[PW91] Ti7NiSi8 (Cm), neutral Ti vacancy (site 4 of 5), 32-atom cell, from the pure elements (remark: doubtful: it includes the strain energy of another functional's geometry): energy of formation = 2.96 eV
[PET-OMAD-S (machine-learned potential)] Cd4ZnSe3S2 (Cm): volume per atom = 25.4 Å³ per atom